Computed values

Within HSE06 on r²SCAN geometries, substitutional P on the C site at the Si core of the basal 90° Shockley partial dislocation in SiC (silicon carbide) [No. 186] (4H polytype, Burgers vector 1/3⟨1-100⟩, line along ⟨11-20⟩, glide plane (0001), core structure: glide set, with the double-period reconstruction, one defect per 12.3 Å of line) (remark: the same calculation in r2SCAN missed its lab check in Si) is found to have a defect–dislocation binding energy at EF = EV + 0.6 eV, positive for attraction of 1.62 eV and a defect–dislocation binding energy at EF = EV + 2.91 eV, positive for attraction of 1.62 eV.